Computed values

With ωB97M-V with measured sublimation enthalpies and rev-vdW-DF2's formation energy of the solid, we obtain for the reaction WF6(g) + 7/6 Si3H8(g) → WSi2(s) + 3/2 SiF4(g) + 14/3 H2(g) (remark: this method missed its lab check) an enthalpy of reaction at 298 K of -7.91 eV.

With ωB97M(2) with measured sublimation enthalpies, we obtain for the reaction MoOCl3(g) + 3/2 HCHO(g) → Mo(s) + CO2(g) + 1/2 CO(g) + 3 HCl(g) (remark: the same calculation in ωB97M-V missed its lab check) an enthalpy of reaction at 298 K of -0.75 eV.

Calculations on the reaction IrCl(CO)3(g) + Al(CH3)3(g) + 1/2 H2(g) → Ir(s) + Al(CH3)2Cl(g) + 3 CO(g) + CH4(g) with ωB97M-V with measured sublimation enthalpies (remark: this method missed its lab check) yield an enthalpy of reaction at 298 K of -0.75 eV.

Calculations on the reaction Rh(EtCp)(chd)(g) + 9/4 CH3OH(g) → Rh(s) + 13/2 C2H4(g) + 9/4 CO(g) (chd: 1,3-cyclohexadiene) with CCSD(T) with measured sublimation enthalpies yield an enthalpy of reaction at 298 K of 3.73 eV.

Calculations on the reaction Ru(C6H6)(chd)(g) + 12 (CH3)2NNH2(g) → Ru(s) + 12 CH3NCH2(g) + 12 HCN(g) + 19 H2(g) (chd: 1,3-cyclohexadiene) with CCSD(T) with measured sublimation enthalpies yield an enthalpy of reaction at 298 K of 13.39 eV.

Calculations on the reaction Ti(C6H6)2(g) + Si2Cl6(g) + 3 H2(g) → TiSi2(s) + 2 C6H6(g) + 6 HCl(g) with CCSD(T) with measured sublimation enthalpies and rev-vdW-DF2's formation energy of the solid yield an enthalpy of reaction at 298 K of 2.55 eV.

Calculations on the reaction NbCl5(g) + 2 SiCl4(g) + 13/2 H2(g) → NbSi2(s) + 13 HCl(g) with ωB97M-V with measured sublimation enthalpies and rev-vdW-DF2's formation energy of the solid (remark: this method missed its lab check) yield an enthalpy of reaction at 298 K of 6.62 eV.

With CCSD(T) with measured sublimation enthalpies and rev-vdW-DF2's formation energy of the solid, we obtain for the reaction TiCpCl3(g) + 12 Al(CH3)2Cl(g) + 5 H2(g) → Al3Ti(s) + 6 Al(CH3)Cl2(g) + 3 AlCl(g) + 23 CH3(g) an enthalpy of reaction at 298 K of 41.78 eV.